| Compound | Symmetry | Case | Method | Remark | Result |
|---|---|---|---|---|---|
| KInHf2O6 | P4/mmm, no. 123 | at 2.5 gigapascals | r²SCAN | - | volume 13 Å³ per atom |
| VSn4S9Se | P3m1, no. 156 | +2.4% (0001) biaxial strain, out-of-plane dimension fixed | PBE+D3(BJ) | - | magnetic moment 0.1 μB per atom |
| CaMg2Sb2 | P-3m1, no. 164 | +1.2% [1-100] uniaxial strain | MACE-MPA-0+D3(BJ) (machine-learned potential) | - | energy relative to the unstrained cell 0.783 meV/atom; uniaxial stress, positive in tension 0.755 GPa |
| Fe3CoPt2 | P3m1 | - | GGA-PBEsol | - | density 13.33 g/cm³; mean distance to the nearest neighbour 2.523 Å; lattice constant a 2.651 Å; lattice constant c 12.63 Å; mean distance from the Pt site to its 12 nearest neighbours 2.714 Å |
| Ga2AlSb3 | P3m1, no. 156 | - | GGA-PBEsol | - | lowest optical phonon at the zone centre (negative if imaginary) 28.25 cm⁻¹ |
| α-molybdenum(III) chloride | - | - | r²SCAN+rVV10 | - | largest spin moment on one atom 1.524 μB |
| ordered Ta0.5Nb0.5SbO5 | Pm, no. 6 | - | PET-OMAD-S (machine-learned potential) | - | lowest optical phonon at the zone centre (negative if imaginary) -74.52 cm⁻¹ |
| Ba3SnTa2O9 | P63/mmc | - | r²SCAN | - | volume 16 Å³ per atom |
| ordered In0.5Al0.5P0.5Sb0.5 | Pmm2, no. 25 | at 2 gigapascals | revTPSS | - | density of states within about 0.2 eV of the Fermi level 0.357 states/eV per atom; mean Fermi velocity 9.553 10⁵ m/s |
| MoNbN2 | R-3m, no. 166 | lattice parameters set to ZrNbN2 values | LAK | - | density of states within about 0.2 eV of the Fermi level 0.754 states/eV per atom; mean Fermi velocity 4.786 10⁵ m/s |
| SrHfTe6 | - | sheet | BLYP | - | density of states within about 0.2 eV of the Fermi level 0.465 states/eV per atom |
| VW4N5 | P-6m2 | - | GGA-PBEsol | - | density of states within about 0.2 eV of the Fermi level 0.455 states/eV per atom |
| Y2Ga2AlN5 | I-4m2, no. 119 | - | PET-OMAD-S (machine-learned potential) | - | lowest optical phonon at the zone centre (negative if imaginary) 48.73 cm⁻¹ |
| Ba3Pb2SnO9 | Cmmm, no. 65 | at 10 gigapascals | r²SCAN | doubtful | density of states within about 0.4 eV of the Fermi level 0.019 states/eV per atom |
| ordered Hf1.5Zr0.5CN | Pm, no. 6 | - | GGA-PBEsol | - | lattice constant a 5.593 Å; lattice constant b 3.231 Å; lattice constant c 5.594 Å; density 11.82 g/cm³; mean distance to the nearest neighbour 2.271 Å; β of the conventional cell 109.4 ° |
| Ta2NbSi6 | C222, no. 21 | under biaxial strain of +2% in the (001) plane | GGA-PBEsol | doubtful: the average over energy may be far from the value at the Fermi level itself, and can even change the other way | density of states within about 0.2 eV of the Fermi level 0.356 states/eV per atom |